Calculated properties

When the O-site N dopant in low-density a-InGaZnO4 (5.24 g/cc) (oxygen site, original nearest neighbors: Ga 1.91 Å, Zn 1.95 Å, In 2.17 Å) is calculated with HSE06 (relaxed in HSE06) (remark: a learned potential made the glass; not checked against measurements, and a related check on crystals missed; one site in one model), the effective U parameter (correlation energy) is 0.68 eV.
We ran HISS on a Si dangling-bond trap with three C back-bonds near the nitridated SiO2/4H-SiC interface on the polar faces (0.7 Å into the 4H-SiC from interface 1, the Si face, (0001), of 4H-SiC against nitrided SiO2) (remark: one site in one model; the same calculation in HSE06 failed its lab check) and found that its U_eff = E(q+1) + E(q−1) − 2E(q) at q = 0 is 1.49 eV.